DFT results

According to r2SCAN+rVV10, a Mn atom (in HMnS; bonded to S, and to 2 O of the surface) of the adsorbed product of the step O-Mn(EtCp)* + H2S → O-Mn(SH)* + EtCpH (earlier: Mn(EtCp)2 binds at O-H and loses EtCp as EtCpH) on α-cristobalite SiO₂ (101) with silanol number α_OH = 4.9 nm⁻² (single silanols) (coverage 0.61 per nm²) (remark: the product may have lower forms) has an interatomic distance between bonded Mn and S atoms of 2.32 Å, a d_min(Mn_ads–O_surf) of 1.89 Å, a longest Mn–O bond length to the surface of 2.39 Å and a height along the surface normal, measured from the adsorbate-free slab's topmost heavy atom of 0.6 Å.